Calculated properties

| Formula | Case | Method | Remark | Result |
|---|---|---|---|---|
| aqueous cleavage of the Hf-O bond of Hf(OH)3-OY(OH)2(H2O) (a cluster model of doped or mixed HfO2) by HCl | explicit solvation by 3 extra waters, 1 molar etchant in preassociated form, bond from metal to entering group formed first | ωB97M-V/SMD//B3LYP-D4 | this method missed its lab check; the metal has fewer neighbors than in many solids, so may react far more easily than its film; the metal may hold too few waters; ωB97M-V's barriers on metals are below measured ones; forms with a further bridge, which can be much lower, were left out | overall free-energy barrier ΔG‡ (25 °C, largest climb from the reactants or any earlier minimum) 64.3 kJ mol⁻¹; log10 of the pseudo-first-order Eyring rate constant per bond in s⁻¹ at 25 °C and 1 mol/L preassociated etchant 1.5 |
| the aqueous cleavage of the Si-Ge bond of SiH2(OH)-GeH3 (a cluster model of SiGe) by NH2O⁻ | 3 further explicit waters, etchant at 1 mol/L, associative path | ωB97M-V/C-PCM//B3LYP-D4 | this method missed its lab check; ωB97M-V's barriers for Ge and SiGe are far above those from measured etch rates | overall free-energy barrier ΔG‡ (25 °C, largest climb from the reactants or any earlier minimum) 37.7 kJ mol⁻¹; log10(k_Eyring/s⁻¹) per bond at 25 °C with 1 mol/L etchant 6.2 |
| reaction Si(SiH3)F2-SiH3 + H2O (Si-Si cleavage, aqueous, Si cluster model) | extra explicit H2O: 6, medium: pure water, path: associative, not the lowest found | ωB97M-V/C-PCM//B3LYP-D4 | this method missed its lab check | overall free-energy barrier ΔG‡ (25 °C, largest climb from the reactants or any earlier minimum) 82.7 kJ mol⁻¹ |
| aqueous F⁻ etching of the Si-N bond in the SiF2-NH segment of the cyclic silicon nitride model cluster SiF2NH(SiH2NH)3 | 3 extra explicit H2O, [etchant] = 1 M, associative pathway | r2SCAN-D4/SMD//B3LYP-D4 | this method missed its lab check; ωB97M-V's Si-N barriers are far below those from measured etch rates | activation free energy at 25 °C (largest rise from the reactants or any earlier minimum, on or off the pathway) 62.8 kJ mol⁻¹; log10(k_Eyring/s⁻¹) per bond at 25 °C with 1 mol/L etchant 1.8 |
| aqueous-phase scission of the Si-N linkage of the cluster Si(NH2)(OH)2-NH2 (model for Si3N4) by HO2⁻, keeping the anion's O-O bond unbroken | 3 extra explicit H2O, [etchant] = 1 M, associative pathway | PBE0-D3(BJ)/SMD//B3LYP-D4 | this method missed its lab check; ωB97M-V's Si-N barriers are far below those from measured etch rates | overall free-energy barrier ΔG‡ (25 °C, largest climb from the reactants or any earlier minimum) 33.1 kJ mol⁻¹; log10(k_Eyring/s⁻¹) per bond at 25 °C with 1 mol/L etchant 7.0 |
| aqueous Si-O bond cleavage by H3PO4 in the silylated oxide or low-k film cluster model Si(OH)3-OSi(CH3)3 | 3 extra explicit H2O, [etchant] = 1 M, associative pathway | r2SCAN-D4/SMD//B3LYP-D4 | this method missed its lab check | overall free-energy barrier ΔG‡ (25 °C, largest climb from the reactants or any earlier minimum) 69.4 kJ mol⁻¹; log10(k_Eyring/s⁻¹) per bond at 25 °C with 1 mol/L etchant 0.6 |
| H3O⁺-mediated Si–N bond hydrolysis in SiF3–N(CH3)2 (SiCN cluster model) in aqueous solution | plus 3 explicit H2O, etchant conc. 1 M, proceeding associatively on a path other than the lowest found | LC-ωPBE-D3(BJ)/SMD//B3LYP-D4 | this method missed its lab check; ωB97M-V's Si-N barriers are far below those from measured etch rates | overall free-energy barrier ΔG‡ (25 °C, largest climb from the reactants or any earlier minimum) 63.3 kJ mol⁻¹ |
| the aqueous oxidation of the Si-Ge bond of SiH2(GeH3)-GeH3 (a cluster model of SiGe) by H2O2 | 2 further explicit waters, etchant at 1 mol/L, multistep oxidation | ωB97M-V/SMD//B3LYP-D4 | this method missed its lab check; ωB97M-V's barriers for Ge and SiGe are far above those from measured etch rates | overall free-energy barrier ΔG‡ (25 °C, largest climb from the reactants or any earlier minimum) 129.9 kJ mol⁻¹; log10(k_Eyring/s⁻¹) per bond at 25 °C with 1 mol/L etchant -10.0; log_10 of the second-order transition-state theory rate constant per bond in M⁻¹ s⁻¹ (25 °C, dilute limit) -10.0 |
| Si-N cleavage reaction in the SiN_x wet etch by aqueous HF (model cluster Si(NH2)3-NH2) | 4 extra explicit H2O, [etchant] = 1 M, associative pathway | PBE0-D3(BJ)/SMD//B3LYP-D4 | this method missed its lab check; ωB97M-V's Si-N barriers are far below those from measured etch rates | overall free-energy barrier ΔG‡ (25 °C, largest climb from the reactants or any earlier minimum) 25.9 kJ mol⁻¹; log10(k_Eyring/s⁻¹) per bond at 25 °C with 1 mol/L etchant 8.3 |
| aqueous cleavage of the Si-H bond of Si-H at a corner of a ten-atom cage cut from silicon and capped with H, as on a (111) face (a cluster model of silicon) by HF2⁻ with NH4⁺ | extra explicit H2O: 3, etchant: 1 mol/L, preassociated, mechanism: associative, path: alternative to lowest found | LC-ωPBE-D3(BJ)/SMD//B3LYP-D4 | this method missed its lab check | overall free-energy barrier ΔG‡ (25 °C, largest climb from the reactants or any earlier minimum) 136.0 kJ mol⁻¹ |
| aqueous cleavage of the Si-O bond of Si(CH=CH2)(CH3)2-OSiH3 (a cluster model of a silylated oxide or low-k film) by OH⁻ | 3 extra explicit H2O, [etchant] = 1 M, associative pathway | PBE0-D3(BJ)/SMD//B3LYP-D4 | this method missed its lab check | overall free-energy barrier ΔG‡ (25 °C, largest climb from the reactants or any earlier minimum) 69.4 kJ mol⁻¹; log10(k_Eyring/s⁻¹) per bond at 25 °C with 1 mol/L etchant 0.6 |
| silicon nitride wet-etch step in which water, aided by H3PO4, cleaves the Si–N bond of Si(NH2)2-NH in the ring cluster model Si(NH2)2NH(SiH2NH)3 in aqueous solution | plus 3 explicit H2O, etchant conc. 1 M, proceeding associatively on a path other than the lowest found | r2SCAN-D4/SMD//B3LYP-D4 | this method missed its lab check; ωB97M-V's Si-N barriers are far below those from measured etch rates | overall free-energy barrier ΔG‡ (25 °C, largest climb from the reactants or any earlier minimum) 62.3 kJ mol⁻¹ |